First-principles data

GaNb (I4_1/amd), (001) slab, film thickness 4.9 Å by HSE -> density of states within about 0.2 eV of the Fermi level 0.269 states/eV per atom
Pd3Te2 (R32) by GGA-PBEsol -> density of states within about 0.2 eV of the Fermi level 0.325 states/eV per atom
GaZn8Au6 (R-3), (0001) slab, film thickness 10.7 Å by GAM -> density of states within about 0.2 eV of the Fermi level 0.365 states/eV per atom
Ga2InRhSc4 (R-3m), (11-20) slab, film thickness 7.1 Å by r2SCAN+rVV10+SOC -> density of states within about 0.2 eV of the Fermi level 0.785 states/eV per atom
NiRhCaSi2 (I-4m2), (100) slab, film thickness 7.9 Å by GGA-PBEsol -> density of states within about 0.2 eV of the Fermi level 0.688 states/eV per atom
ZnPdRhMg (F-43m), (110) slab, film thickness 4.3 Å by GGA-PBEsol -> density of states within about 0.2 eV of the Fermi level 0.594 states/eV per atom
In5S7 (C2/m), (110) surface, 10.8 Å film by GGA-PBEsol -> density of states within about 0.2 eV of the Fermi level 0.253 states/eV per atom
WTiB2 (Pmc2_1), (010) slab, film thickness 13.4 Å by r2SCAN+SOC -> density of states within about 0.2 eV of the Fermi level 0.355 states/eV per atom
Zn2AuPd6 (Fmmm) by HSE -> density of states within about 0.2 eV of the Fermi level 0.309 states/eV per atom
Ta2Si (I4/mcm), (100) slab, film thickness 15.3 Å by r2SCAN+SOC -> density of states within about 0.2 eV of the Fermi level 0.633 states/eV per atom
Cu7Ag2 (P-31m), (11-20) slab, film thickness 9.1 Å by r2SCAN+D3(BJ)-ATM -> density of states within about 0.2 eV of the Fermi level 0.306 states/eV per atom
ZrSc3 (P4/mmm), (110) slab, film thickness 4.5 Å by LDA -> density of states within about 0.2 eV of the Fermi level 1.993 states/eV per atom
Zn5Pd4Zr (P4/mmm), (110) slab, film thickness 4.3 Å by GGA-PBEsol (remark: doubtful) -> density of states within about 0.2 eV of the Fermi level 0.628 states/eV per atom
Sn4Co3 (R-3m) by GGA-PBEsol -> density of states within about 0.2 eV of the Fermi level 0.820 states/eV per atom, shear modulus (Hill average) 55.28 GPa, Young's modulus (Hill average) 144.3 GPa, elastic constant C11 177.5 GPa, elastic constant C12 96.02 GPa, elastic constant C13 97.87 GPa
SnCdAsSb (R3m) by HSE -> density of states within about 0.2 eV of the Fermi level 0.015 states/eV per atom
Zn4Ni5Ir (P4/mmm), (101) slab, film thickness 7.8 Å by LDA -> density of states within about 0.2 eV of the Fermi level 0.804 states/eV per atom
Y4RuCu3 (P4/mmm) by GGA-PBEsol -> density of states within about 0.2 eV of the Fermi level 0.654 states/eV per atom, shear modulus (Hill average) 39.40 GPa, Young's modulus (Hill average) 102.6 GPa, elastic constant C11 146.6 GPa, elastic constant C12 57.39 GPa, elastic constant C13 60.39 GPa
Ni5Rh4Cr4 (I4/m), (110) slab, film thickness 19.4 Å by GGA-PBEsol (remark: doubtful) -> density of states within about 0.2 eV of the Fermi level 1.324 states/eV per atom, spin polarisation near the Fermi level 10.03 %, largest spin moment on one atom 2.549 μB
MnSc2Mg (P4/mmm), (110) slab, film thickness 8.9 Å by HSE -> density of states within about 0.2 eV of the Fermi level 0.460 states/eV per atom, spin polarisation near the Fermi level 27.69 %, largest spin moment on one atom 3.827 μB
ZnMgSr, (001)-oriented film, film thickness ~8 Å, plane indexed on the ordered lattice, Ba replacing the outermost Sr atoms by LDA+U -> density of states within about 0.2 eV of the Fermi level 0.820 states/eV per atom
Au2Pt7 (P-31m), (0001) slab, film thickness 13.7 Å by HSE -> density of states within about 0.2 eV of the Fermi level 0.771 states/eV per atom
Ta3Ru2Al (P4/mmm) by vdW-DF-C09 -> density of states within about 0.2 eV of the Fermi level 0.689 states/eV per atom
NbMoS3Se (Pm), sheet, 1 layer by HSE06+D3(BJ) -> density of states within about 0.2 eV of the Fermi level 0.331 states/eV per atom
ZnAgTe2 (I-42d), (110) slab, film thickness 4.4 Å by r²SCAN -> density of states within about 0.2 eV of the Fermi level 1.055 states/eV per atom
Ni5Pt3 (R3m) by r²SCAN -> density of states within about 0.2 eV of the Fermi level 0.865 states/eV per atom, spin polarisation near the Fermi level -62.22 %, largest spin moment on one atom 1.042 μB
La2H5 (I41/amd), (110) surface, 5.8 Å film by r²SCAN -> density of states within about 0.2 eV of the Fermi level 0.330 states/eV per atom
Pt3GeBi5 (P31m) by HSE12 (remark: doubtful) -> density of states within about 0.2 eV of the Fermi level 0.411 states/eV per atom
Ti3Sb (I4/mcm), (101) surface, 11.6 Å film by LDA -> density of states within about 0.2 eV of the Fermi level 1.137 states/eV per atom
AgAu2RhSc4 (R-3m), (10-10) slab, film thickness 5.4 Å by GGA-PBEsol -> density of states within about 0.2 eV of the Fermi level 0.899 states/eV per atom
V5Au (Cmmm), (100) surface, 4.4 Å film by r2SCAN+SOC -> density of states within about 0.2 eV of the Fermi level 1.248 states/eV per atom
Y4SiSe3 (I4/mmm), (100) slab, film thickness 14.3 Å by HSE -> density of states within about 0.2 eV of the Fermi level 0.335 states/eV per atom
V2Fe (P-3m1), (11-20) surface, 8.1 Å film by r2SCAN+rVV10 -> density of states within about 0.2 eV of the Fermi level 0.941 states/eV per atom